We ran optB88-vdW//r2SCAN+rVV10 on the reaction [C4H9S]* + Y(MeCp)3 → MeCp* + [C4H9S]Y(MeCp)2 (Y(MeCp)3 = tris(methylcyclopentadienyl)yttrium) at a full inhibitor layer of butanethiol (bound by BuSH + OH* → C4H9S* + H2O; 3.3 per nm²) on amorphous HfO2 with 6.7×10¹⁴ OH/cm² (surface cell area 1.19 nm²) (remark: not checked against measurements; from a constrained structure, not a true saddle; one patch of a glass that a learned potential made) and found that its apparent activation energy relative to the separated reactants is 0.16 eV.
When the reaction MoCp2H2 → MoH(C5H5)2* + H* (MoCp2H2 = bis(cyclopentadienyl)dihydridomolybdenum) at a full inhibitor layer of aniline (bound by aniline → C6H6N* + ½ H2; 2.7 per nm²) on clean W(110) (surface cell area 1.48 nm²) is calculated with r2SCAN+rVV10 (remark: not checked against measurements; a higher saddle may lie on the way; from a constrained structure, not a true saddle; other bonds change too; the inhibitors move aside, over an unknown barrier; the top may be a constrained point on the way into the layer), the apparent activation energy relative to the separated reactants is -0.02 eV and the ΔE‡ shift of the TS level by the inhibitor (inhibited − uninhibited, best site on each) is 5.04 eV.